First-principles data

1. CrB-type scandium monosilicide, Be dopant on a Si site, 1/14 substitution: HISS DOS within ~0.4 eV of E_F 0.386 states/eV per atom
2. yttrium gold silicide (YAuSi) (Pnma), neutral H in an interstitial position, 24-site supercell: DFT (PBEsol) DOS within ~0.4 eV of E_F 0.410 states/eV per atom
3. vanadium boride (VB₃) (C2/m): HSE06 hybrid DFT DOS within ~0.4 eV of E_F 0.129 states/eV per atom
4. Sc₃Zn₂In intermetallic (P4/mmm): DFT (PBEsol) DOS within ~0.4 eV of E_F 0.758 states/eV per atom
5. BaCaMgZn intermetallic (F4̄3m), neutral C in an interstitial position, 32-site supercell: HISS DOS within ~0.4 eV of E_F 0.691 states/eV per atom
6. rubidium platinum arsenide (Rb₄PtAs₂) (R3̄m), Sn dopant on an As site, 1/8 substitution: rev-vdW-DF2 DOS within ~0.4 eV of E_F 0.649 states/eV per atom
7. Ba₃Sr₄ intermetallic (I4/mmm), K dopant on a Sr site (next to 6 Ba and 8 Sr), 1/20 substitution: DFT (PBEsol) DOS within ~0.4 eV of E_F 1.377 states/eV per atom
8. GePTe₃ (P2₁/m): rev-vdW-DF2 DOS within ~0.4 eV of E_F 0.478 states/eV per atom
9. Nb₆WIr intermetallic (Amm2), Sn dopant on a Nb site (site 1 of 4), 1/24 substitution: DFT (PBEsol) DOS within ~0.4 eV of E_F 0.667 states/eV per atom
10. tantalum molybdenum sulfide (TaMoS₄) (R3m), Bi dopant on a Ta site, 1/4 substitution: HSE06+D3(BJ) DOS within ~0.4 eV of E_F 0.107 states/eV per atom
11. La₅Ge₂Sb (Fmmm), In dopant on a Ge site (site 2 of 2), 1/8 substitution: r2SCAN meta-GGA DOS within ~0.4 eV of E_F 1.024 states/eV per atom
12. gamma titanium aluminide, Ru dopant on a Ti site, 1/16 substitution: vdW-DF2 DOS within ~0.4 eV of E_F 0.874 states/eV per atom
13. iron cobalt germanide (Fe₂Co₅Ge) (Pbam), Si dopant on a Ge site, 1/4 substitution: DFT (PBEsol) DOS within ~0.4 eV of E_F 0.954 states/eV per atom, near-E_F spin polarization -12.15 %, cell spin magnetic moment 42.7 μB, highest spin moment of any atom 2.578 μB
14. luzonite Cu₃AsS₄, Br dopant on a S site, 1/16 substitution: DFT (PBEsol) DOS within ~0.4 eV of E_F 0.367 states/eV per atom
15. Ta2Rh2GaAl (Amm2): optB88-vdW DOS within ~0.4 eV of E_F 0.502 states/eV per atom
16. Hf₆CuZn₅ intermetallic (Immm): r2SCAN+SOC DOS within ~0.4 eV of E_F 0.629 states/eV per atom
17. MoAsP (P1): DFT-LDA DOS within ~0.4 eV of E_F 0.228 states/eV per atom
18. BaMg9Al3 (C2/m), Cu substituting for Mg (10-fold site), 1 in 36: DFT (PBEsol) (remark: doubtful) DOS within ~0.4 eV of E_F 0.419 states/eV per atom
19. Zr₃S₄Te₂ (P3m1), neutral Zr vacancy defect (site 3 of 3), 36-site supercell: rVV10 (remark: doubtful: the cell, or its vacuum, may be too small for this result) DOS within ~0.4 eV of E_F 0.289 states/eV per atom
20. WPt₂ intermetallic (Immm), Ca dopant on a Pt site, 10% Ca doping: r2SCAN meta-GGA DOS within ~0.4 eV of E_F 0.610 states/eV per atom
21. CaIrSn intermetallic (P31m), As dopant on a Sn site, 1/9 substitution: r2SCAN meta-GGA DOS within ~0.4 eV of E_F 0.443 states/eV per atom
22. zirconium palladium arsenide (ZrPdAs) (P31m): HSE06 hybrid DFT DOS within ~0.4 eV of E_F 0.508 states/eV per atom
23. Hf₇Nb₁₂Mo₂W₇C₂₁ (R3), distant dopant pair: rMS-RPBEl DOS within ~0.4 eV of E_F 0.315 states/eV per atom
24. La₃NiIr₂Zn₃ intermetallic (P6̄2m): WC DOS within ~0.4 eV of E_F 0.572 states/eV per atom
25. TiTa₅W₆ intermetallic (C2/m), neutral W vacancy defect (next to 6 Ta and 2 Ti), 24-site supercell: DFT (PBEsol) DOS within ~0.4 eV of E_F 0.967 states/eV per atom
26. Hf₅In intermetallic (P4/mmm), Ti dopant on a Hf site (site 3 of 3), 1/20 substitution: optB88-vdW DOS within ~0.4 eV of E_F 1.109 states/eV per atom
27. IrAg2Zn5 (C2/m), neutral Ag vacancy, 32-atom cell: HSE06 hybrid DFT DOS within ~0.4 eV of E_F 0.249 states/eV per atom
28. Mn5Si3-type Y₅Si₃, Zr dopant on an Y site (8-fold site), 1/20 substitution: r2SCAN meta-GGA DOS within ~0.4 eV of E_F 0.605 states/eV per atom
29. Sn₂Ge₉Si₅ (Cm): HSE06 hybrid DFT DOS within ~0.4 eV of E_F 0.028 states/eV per atom
30. magnesium yttrium sulfide (MgY₈S₄) (C2/m), neutral Mg-on-Y antisite (site 1 of 2), 26-site supercell: DFT (PBEsol) (remark: doubtful: it relaxed to a cell whose proportions differ from the given one's by over 8%) DOS within ~0.4 eV of E_F 0.747 states/eV per atom
31. titanium zinc antimonide (Ti₈ZnSb₂) (P1̄): r2SCAN meta-GGA DOS within ~0.4 eV of E_F 1.037 states/eV per atom
32. Sr₃Zn₁₁ intermetallic (C2/m): vdW-DF2 DOS within ~0.4 eV of E_F 0.424 states/eV per atom